Calculated properties

compound; case; method; remark; oxygen-17 quadrupolar coupling C_Q [MHz]; EFG tensor asymmetry
a-InGaZnO4 obtained at a quenching rate of 270 K ps⁻¹; "O atom (bonded to 2 In and 1 Zn; 3.01 Å from the defect) at interstitial H (charge -1; as a hydroxyl; nearest metals Ga at 2.5 Å, Zn at 2.6 Å, Ga at 2.6 Å, In at 2.8 Å and Ga at 3.0 Å)"; r2SCAN; "such values missed their lab check; a learned potential made the glass; metals trap two of the electrons, and in HSE06 such forms are almost never as stable as charge +1; includes a lasting rearrangement of the glass"; 3.72; 0.54